tetragonal CuPd4Sr2Si3 [P-4m2, no. 115] by r2SCAN -> magnitude of C_Q(Cu) 12.2 MHz, highest NQR transition frequency for Cu 6.12 MHz